{"formula": "Mg2Cr5C3", "sg": "Pm", "xc": "r2SCAN", "remark": "the magnetic order is undecided", "net magnetic moment [μB per atom]": 0.62}
{"formula": "GeSbAsSe5", "sg": "Pnma, no. 62", "xc": "r²SCAN+rVV10", "net magnetic moment [μB per atom]": 0.00}
{"formula": "MnAlBO5", "sg": "P21/c", "xc": "r²SCAN+U", "net magnetic moment [μB per atom]": 0.00}
{"formula": "TiTa3N6", "sg": "C2, no. 5", "xc": "r2SCAN", "net magnetic moment [μB per atom]": 0.00}
{"formula": "CuZn2MnInO5", "sg": "R3m, no. 160", "xc": "r²SCAN+U", "net magnetic moment [μB per atom]": 0.00}
{"formula": "Co3Cu5", "sg": "P4/nmm, no. 129", "xc": "r2SCAN", "remark": "the magnetic order is undecided", "net magnetic moment [μB per atom]": 0.69}
{"formula": "SrCa4Si2", "sg": "Pbam, no. 55", "xc": "r2SCAN", "net magnetic moment [μB per atom]": 0.00}
{"formula": "Sr3Ni2H9", "sg": "P-3m1", "xc": "r2SCAN", "net magnetic moment [μB per atom]": 0.00}